Simulation summary

1. OH-terminated α-cristobalite SiO2(101) bearing 4.9 single Si–OH groups per square nanometer, C atom (in a molecule with no bond to the surface; bonded to H, 2 C and Hf; one of 5 alike) of intact adsorbed HfCp(NMe2)3, surface coverage 0.61 nm⁻²: PBEsol ΔSCF on r²SCAN+rVV10 geometries (remark: its lab check passed, but had no case like this) BE(C 1s) relative to E_vac of the surface prior to adsorption (single-line experimental calibration) 290.33 eV
2. initially bare (110) surface of rutile TiO2 after exchanging 2.6 oxygen atoms per square nanometer for 2 bromine atoms apiece, 1.15 nm² surface cell: HSE06//r²SCAN+rVV10 (remark: a rebuilt layer, which a real surface needn't reach; sensitive to the slab's thickness) E_v of the slab's upper half relative to E_vac -7.88 eV, conduction band edge of the slab's upper half on the absolute (vacuum) scale -5.46 eV
3. Cu_Si in ZrSi2(021) (Si termination, depth 0.4 Å), axes c < a < b, Cu relaxes off the site: rev-vdW-DF2 z(Cu) − z(top atoms of clean surface) -2.18 Å, off-center displacement of Cu 1.77 Å, d_min(Cu–Si) 2.25 Å, q_Bader(Cu) -0.74 e, maximum host-atom displacement 0.27 Å
4. sulfur-doped GaAs (F-43m) with a dopant concentration of 3.4×10²⁰ atoms/cm³ (1.56% of the arsenic replaced), neutral dopants in a periodic supercell, undoped r2SCAN lattice parameters, without SOC: LAK on r²SCAN geometries (remark: not checked against measurements) change in energy on doping of the lowest level arising from the conduction band edge splitting -0.135 eV, spectral weight (split conduction band edge, lowest level) 76 %, doping-induced energy shift of the second level from the bottom of the split CB edge manifold 0.148 eV, fraction of conduction-band-edge spectral weight in the second lowest of the split levels 21 %
5. Ta_Mo–V_S complex in free-standing monolayer 2H-MoS2: dielectric-dependent range-separated hybrid r²SCAN charge state with the lowest formation energy at midgap E_F -1 e, highest stable charge state 1 e, q_min (stable charge states) -1 e
6. gaseous BHBr2, name: dibromoborane: r²SCAN-D4//ωB97X-D3(BJ) adiabatic IP 10.33 eV
7. amorphous Al2O3 with 7.2×10¹⁴ OH/cm², reaction GaMe3 → GaMe2* + Me* (GaMe3 = trimethylgallium), 1.11 nm² supercell: r²SCAN+rVV10 (remark: one patch of a glass that a learned potential made; other bonds change too; the slab has a lower form) Bader charge on the reacting Al atom in the transition state 2.56 e, Bader charge on the reacting O atom in the transition state -1.47 e, Bader charge on the reacting Ga atom in the transition state 1.47 e, Bader charge on the reacting C atom in the transition state -0.65 e
8. monoclinic HfO2 [P21/c], Si_Hf center, 1×10²⁰ cm⁻³ neutral defects, Si displaced from the lattice site after relaxation: PBEsol (partly with r²SCAN force constants) + T-matrix and Boltzmann transport (remark: the same calculation in r2SCAN missed its lab check; the host's anharmonic force constants fit less well than usual; rough, as an atom is too loosely held to be harmonic) average mass-only phonon-defect scattering rate at 1.5 THz 0.75 ns⁻¹, average mass-only phonon-defect scattering rate at 2 THz 2.3 ns⁻¹, average mass-only phonon-defect scattering rate at 3 THz 12 ns⁻¹, average mass-only phonon-defect scattering rate at 4 THz 38 ns⁻¹, average mass-only phonon-defect scattering rate at 6 THz 51 ns⁻¹, average mass-only phonon-defect scattering rate at 8 THz 20 ns⁻¹
9. 1,2,4-triazole adsorbed on hydroxylated monoclinic ZrO2(-111), with 4.5 bridging OH per nm², coverage 0.75 per nm², intact: ωB97M-V//r²SCAN+rVV10 (remark: not checked against measurements) adsorption energy E_ads (negative = exothermic) -1.51 eV
10. In2O3 in the amorphous phase, H atom (of a hydroxyl; nearest O at 0.970 and 2.29 Å; its O has In at 2.23 Å (which has 6 O), In at 2.32 Å (6 O), In at 2.33 Å (6 O)) at interstitial H (charge +1; as a hydroxyl; nearest metals In at 2.5 Å, In at 2.6 Å, In at 2.7 Å, In at 2.8 Å and In at 3.0 Å): r2SCAN meta-GGA (remark: such values missed their lab check, which had only other elements; a learned potential made the glass) NQCC C_Q for ²H 0.290 MHz, electric-field-gradient (EFG) asymmetry η 0.03
11. the gas-phase dissociation TaCl4Br → TaCl4 + Br: PBE0-D3(BJ)//ωB97X-D3(BJ) (remark: not checked against measurements) bond cleavage energy at 0 K 2.97 eV
12. β-Si3N4(0001) covered with NH2 (6.0 nm⁻²) and NH (6.0 nm⁻²), band of the antisymmetric N-H stretch of NH2 bonded to Mo (one mode per cell) at the reacting site after the step N-MoCl4* + NH3 → N-MoCl3(NH2)* + HCl (earlier: MoCl5 binds at N-H and loses Cl as HCl; one surface proton had also moved), cell area 1.5 nm²: DFT (PBEsol) (remark: the product may have lower forms) ⟨d⟩ of the stretching bonds 1.024 Å
13. ferroelectric orthorhombic (Pca2_1) ZrO2 (001) film sandwiched between short-circuited LaO-terminated LaNiO3(001) electrodes, 8 cation planes thick, cubic perovskite LaNiO3 strained to fit the film, abrupt single-domain model, polarization counted from cubic fluorite: RPBE on r²SCAN+rVV10 geometries (remark: the same calculation in HSE06 missed its lab check; the electrode is strained by up to 5.7%; an electrode reconstructed) Φ_n (P pointing away from the interface) 2.49 eV, electron Schottky barrier height with polarization pointing toward the interface 2.21 eV, hole barrier height for polarization directed away from the interface 1.42 eV, hole Schottky barrier height with polarization pointing toward the interface 1.70 eV
14. 4H-SiC(0001), with one OH on each top Si atom, band of the bend of OH bonded to Si (the higher in wavenumber of 2 such; one mode per cell), 1.0 nm² cell: DFT (PBEsol) (remark: not checked against measurements; an idealized termination; rough, from few k-points) absolute IR intensity A per cell (E ∥ surface, both directions summed) 1700 km/mol
15. orthorhombic NiSi [Pnma], free-standing (001) nanofilm (thickness 0.84 nm), 12-atomic-layer slab, both surfaces Si-terminated, unrelaxed spacing of 0.59 Å to the subsurface Ni layer, ordered N adlayer (5.9 atoms/nm²) on the top surface, T = 300 K, transport along [010]: RPBE on rescaled r²SCAN geometries (remark: not checked against measurements) ballistic Landauer conductance per width 7.01 G₀/nm, ballistic conductance per unit cross-sectional area 0.640 ×10¹⁵ S/m², ballistic conductance per unit area relative to bulk 1.14, CRTA conductivity divided by the bulk value at identical τ 0.842
16. amorphous InGaZnO4 (cooled at 3 K/ps), O atom (neighbours Ga at 1.81 Å (which has 4 O), In at 2.13 Å (6 O), In at 2.20 Å (5 O), In at 2.63 Å (5 O); 2.5 Å from the defect) at an O vacancy (charge 0; the missing O was bonded to 2 In and 1 Ga; nearest metals Ga at 1.5 Å, In at 1.8 Å, In at 2.4 Å, Zn at 3.2 Å and Zn at 3.2 Å): r²SCAN ΔSCF (remark: not checked against measurements; a learned potential made the glass) O 1s core-level shift (CLS) from the mean O binding energy in the pristine film 0.13 eV